Calculated properties

[r²SCAN molecular dynamics] H-terminated Si(111) (one H per surface Si atom), recoil ejection of SiH from the surface, single MD trajectory, SiH launched as one body with 10.3 eV at 50° to the outward normal in a random unobstructed azimuth, anchored by 3 Si-Si bonds, Si 1.50 Å under the highest atom, 1.15 nm² cell, 0 K: outward z-displacement of SiH at time 9.97 fs = 0.52 Å, outward z-displacement of SiH at time 21.55 fs = 1.05 Å, outward z-displacement of SiH at time 34.84 fs = 1.52 Å, outward z-displacement of SiH at time 53.13 fs = 2.02 Å, outward z-displacement of SiH at time 72.89 fs = 2.51 Å, outward z-displacement of SiH at time 92.88 fs = 3.01 Å